Calculated properties

When RuIr2 (P-3m1, #164) is calculated with r2SCAN meta-GGA, the cell length a is 2.703 Å, the cell length c is 6.628 Å, the crystallographic density Dx is 19.23 g/cm^3 and the mean NN distance is 2.675 Å.

When Ca2Ni (I4/mcm) is calculated with BEEF-vdW, the formation energy per atom is -0.08 eV atom⁻¹.

When CsAsTe2 (R3m, #160) is calculated with TPSS, the me* is 0.12 m₀.

When ZrCdZn2 (F-43m, #216) is calculated with PET-OMAD-S (machine-learned potential), the lowest optical-branch frequency at the BZ center (negative for an imaginary mode) is 122.1 1/cm.